{"formula": "V_N–S pair near the Al2O3/GaN(0001) heterointerface", "case": "1.5 Å from the Al2O3/Ga-face GaN(0001) interface (interface 1), on the GaN side", "xc": "HISS", "remark": "one site in one model; shallow levels aren't counted", "equilibrium defect charge state across the full band gap of GaN [e]": 1}
{"formula": "near-interface H_i at the GaN(1-100)/SiO2 interface", "case": "on the a-SiO2 side, 2.9 Å from interface 2, bonds: 1 O at charge +1, 2 Ga at charge -1", "xc": "TASK", "remark": "one site in one model; shallow levels aren't counted; its depth differs with its charge", "equilibrium defect charge state across the full band gap of GaN [e]": 1}
{"formula": "oxygen vacancy (V_O) in the vicinity of the HfO2/GaN(0001) interface", "case": "amorphous HfO2 on GaN(0001) (Ga face), interface no. 1, 3.7 Å from the interface into the HfO2, site with 3 Hf nearest neighbours", "xc": "r²SCAN", "remark": "one site in one model; shallow levels aren't counted; includes a wider rearrangement of the stack; a lower structure may be missing", "equilibrium defect charge state across the full band gap of GaN [e]": 2}
{"formula": "nitrogen dangling bond with three Ga neighbours plus an added H atom, near the interface of a Si3N4 on GaN(1-100) stack", "case": "1.1 Å from interface 2 on the GaN side", "xc": "HSE", "remark": "one site in one model; shallow levels aren't counted; a lower structure may be missing", "equilibrium defect charge state across the full band gap of GaN [e]": 0.00}